Within a constant relaxation time in r2SCAN with spin-orbit coupling, monoclinic NaCu3Se2 (C2/m) (temperature: 300) is found to have a thermopower of the undoped material at 300 K of -85 μV K⁻¹. Within a constant relaxation time in r2SCAN with spin-orbit coupling, cubic terbium(III) hydride is found to have a thermopower of the undoped material at 300 K of -9 μV K⁻¹, a Seebeck coefficient at 300 K and an electron concentration of 10²⁰ cm⁻³ in the constant relaxation time approximation of -13 μV K⁻¹ and a constant-relaxation-time thermoelectric power for 10²⁰ holes/cm³ at 300 K of -6 μV K⁻¹. Within a constant relaxation time in PBEsol with spin-orbit coupling, tetragonal CaTbBiTe (P4/mmm) (temperature: 300) is found to have a thermopower of the undoped material at 300 K of -7 μV K⁻¹.